Simulation summary

With HSE, we obtain for Mg substituting for Ag in AgInSe₂ (silver indium selenide) (space group R-3m, no. 166) (1 out of 7) (remark: doubtful: it includes the strain energy of another functional's geometry) a ΔE_sub of -2.3 eV.

Calculations on W substituting for Ta (site 2 of 2) in ZrTa₄C₅ (zirconium tantalum carbide) (space group I4/mmm, no. 139) (1 out of 20) with MACE-MPA-0 (machine-learned potential) yield a ΔE_sub of 1.5 eV.

With r2SCAN+D3(BJ)-ATM, we obtain for Li substituting for Cd in Cs3CdCl5 (space group I4/mcm) (1 in 4) (remark: doubtful: it includes the strain energy of another functional's geometry) a ΔE_sub of 0.8 eV.

Calculations on Ta substituting for W (site 1 of 2) in W₄MoN₅ (tungsten molybdenum nitride) (space group P-6m2, no. 187) (1 out of 16) with MACE-MPA-0 (machine-learned potential) yield a ΔE_sub of -1.6 eV.

Calculations on In substituting for Sn in Ge₅Se₅SnTe (space group P3m1, no. 156) (1 out of 4) with DFT-LDA (remark: doubtful: it includes the strain energy of another functional's geometry) yield a ΔE_sub of 0.1 eV.

Calculations on As substituting for S (site 4 of 4) in TaWS4 (space group R3m) (1 in 16) with rVV10 yield a ΔE_sub of 2.4 eV.

Calculations on Li substituting for Ni in NiB (space group Cmcm) (1 in 12) with GGA-PBEsol yield a ΔE_sub of 0.8 eV.

Calculations on As substituting for Sb in S₃SbSc₄ (space group P6₃/mmc, no. 194) (1 out of 6) with SevenNet-0 (machine-learned potential) yield a ΔE_sub of -0.5 eV.

Calculations on Ga substituting for Zn (site 1 of 3) in Hg₂Zn₃Se₅ (mercury zinc selenide) (space group Cm, no. 8) (1 out of 9) with HSE (remark: doubtful: it includes the strain energy of another functional's geometry) yield a ΔE_sub of 1.3 eV.

Calculations on Lu substituting for Y (15-fold site) in Y5Si3 (space group P63/mcm) (1 in 20) with PET-MAD-S 1.6 (machine-learned potential) yield a ΔE_sub of 0.2 eV.

With GGA-PBEsol, we obtain for Pb substituting for Sn (site 1 of 3) in Ge₆SiSn₃ (space group Cm, no. 8) (1 out of 9) a ΔE_sub of 0.6 eV.

Calculations on Pb substituting for In (next to 2 In and 8 Sb) in AsIn₆Sb₅ (space group P4mm, no. 99) (1 out of 12) with GGA-PBEsol yield a ΔE_sub of 0.2 eV.

Calculations on B substituting for O in cubic perovskite BaFeO₃ (1 out of 24) with GGA-PBEsol (remark: doubtful) yield a ΔE_sub of -0.1 eV.

Calculations on Te substituting for Sb (site 2 of 2) in Zn₃Sb₂ (zinc antimonide) (space group P-1, no. 2) (1 out of 12) with r²SCAN yield a ΔE_sub of 0.3 eV.

With r2SCAN+rVV10, we obtain for vanadium substituting for Bi (site 1 of 3) in nevskite (BiSe) (1 out of 18) (remark: doubtful: it includes the strain energy of another functional's geometry) a ΔE_sub of -0.7 eV.

With GGA-PBEsol, we obtain for Cd substituting for In in YSc₂InN₄ (yttrium scandium indium nitride) (space group Cmmm, no. 65) (1 out of 6) a ΔE_sub of 1.7 eV.